Simulation summary

[PBEsol] Zr6N (P-31m): formation energy from the elements = -0.57 eV per atom
[mBEEF] AsPTe3 (Cm) (remark: doubtful: it includes the strain energy of another functional's geometry): formation energy from the elements = 0.13 eV per atom
[HSE06] Cs2TaOCl5 (I4mm): formation energy from the elements = -2.01 eV per atom
[r2SCAN] Ga6As5Sb (P3m1): formation energy from the elements = -0.38 eV per atom
[PBEsol+D3(BJ)] Rb2CuF5 (P4/mmm) (remark: not the ground state; doubtful: it includes the strain energy of another functional's geometry): formation energy from the elements = -2.15 eV per atom
[PBEsol] NbTiSi (I4/mmm): formation energy from the elements = -0.68 eV per atom
[PET-MAD-S 1.6 (machine-learned potential)] Ba4N2FBr (R-3m): formation energy from the elements = -1.77 eV per atom
[r2SCAN] CaInLaGa (F-43m): formation energy from the elements = -0.57 eV per atom
[AM05] Ag2SnH6 (Fm-3m) (remark: doubtful: it includes the strain energy of another functional's geometry): formation energy from the elements = 0.75 eV per atom
[PET-MAD-S 1.6 (machine-learned potential)] Sn2Si4GeC (Cmm2): formation energy from the elements = 0.33 eV per atom
[optPBE-vdW] Y2Cu3In (Cm) (remark: doubtful: it includes the strain energy of another functional's geometry): formation energy from the elements = -0.31 eV per atom
[PBEsol] BaSc2Ag3 (P4/mmm): formation energy from the elements = -0.24 eV per atom
[rMS-RPBEl] kesterite Ag2ZnGeSe4: formation energy from the elements = -0.26 eV per atom
[r2SCAN] KSrMgIn (F-43m): formation energy from the elements = -0.03 eV per atom
[SevenNet-l3i5 (machine-learned potential)] Cs4Br2IClF4 (Amm2): formation energy from the elements = -1.90 eV per atom
[r2SCAN+rVV10] Au3CoNi2O6 (C2/m) (remark: not the ground state): formation energy from the elements = -0.87 eV per atom
[MACE-MPA-0 (machine-learned potential)] TiPH (F-43m): formation energy from the elements = -0.27 eV per atom
[HSE06+D3(BJ)] Hf2PSe2 (R-3m): formation energy from the elements = -1.52 eV per atom
[r2SCAN] YSnN2 (R-3m) (remark: doubtful): formation energy from the elements = -0.55 eV per atom
[HSE06] TaCuAl (I4mm) (remark: doubtful: it includes the strain energy of another functional's geometry): formation energy from the elements = -0.22 eV per atom
[PBEsol] LaHfIr2 (P4/mmm): formation energy from the elements = -0.71 eV per atom
[r2SCAN] TlMgScCl6 (P312): formation energy from the elements = -2.09 eV per atom
[TM] RbTl2NbSe4 (I-42m): formation energy from the elements = -0.76 eV per atom
[PBEsol] Na2PdS2 (Immm): formation energy from the elements = -0.86 eV per atom